Computed values

Q: What does r²SCAN+rVV10 give for the 4H-SiC(000-1) surface with every top-layer C capped by one H, after 12.2 H per nm² are exchanged for I (surface area of 0.98 nm² per cell) (remark: a rebuilt layer, which a real surface needn't reach; from a provisional projection; on the hexagonally stacked one of this polytype's two terraces)?
A: The avg. ICOHP (C–Si back bonds, intact), before modification, surface C binding 1 added I is -7.20 eV and the avg. ICOHP (C–Si back bonds, intact), after modification, surface C bound to 1 added I is -7.07 eV.